hexagonal NaY3SiS7 in P63 by r²SCAN → powder d 2.25 pm/V, largest d with pump and harmonic polarised alike 5.50 pm/V, Miller ratio 0.015 pm/V
HoHO in F-43m by r²SCAN → powder d 3.65 pm/V, largest d with pump and harmonic polarised alike 4.98 pm/V, refractive index 2.104, Miller ratio 0.091 pm/V
cubic BaSrInSbO6 in F-43m by r²SCAN → powder d 0.16 pm/V, largest d with pump and harmonic polarised alike 0.22 pm/V, refractive index 2.011, Miller ratio 0.006 pm/V
orthorhombic SnB4S7 in Pmn21 by r²SCAN → powder d 9.48 pm/V, largest d with pump and harmonic polarised alike 13.3 pm/V, Miller ratio 0.042 pm/V
cubic Cd4Be3Si3O12Te in P-43n by r²SCAN → powder d 0.54 pm/V, largest d with pump and harmonic polarised alike 0.73 pm/V, refractive index 1.845, Miller ratio 0.039 pm/V
monoclinic In2AlAsSe3 in Cm by r²SCAN → powder d 43.2 pm/V, largest d with pump and harmonic polarised alike 67.6 pm/V, Miller ratio 0.172 pm/V
orthorhombic Ba2MgAs2 in Cmc21 by r²SCAN → powder d 10.7 pm/V, largest d with pump and harmonic polarised alike 19.3 pm/V, Miller ratio 0.031 pm/V
tetragonal yttrium molybdate in P-421m by r²SCAN → powder d 1.49 pm/V, largest d with pump and harmonic polarised alike 2.03 pm/V, Miller ratio 0.135 pm/V
triclinic SrAg2GeSeS3 in P1 by r²SCAN → powder d 7.69 pm/V, largest d with pump and harmonic polarised alike 11.2 pm/V, Miller ratio 0.051 pm/V
K2ZnCl4 in Pna21 by r²SCAN → powder d 0.02 pm/V, largest d with pump and harmonic polarised alike 0.03 pm/V, Miller ratio 0.004 pm/V
rhombohedral Cu3MoO3F3 in R3 by r²SCAN → powder d 48.3 pm/V, largest d with pump and harmonic polarised alike 63.1 pm/V, Miller ratio 0.084 pm/V
tetragonal AgZn2AlO4 in I-42m by r²SCAN → powder d 18.3 pm/V, largest d with pump and harmonic polarised alike 25.0 pm/V, Miller ratio 0.576 pm/V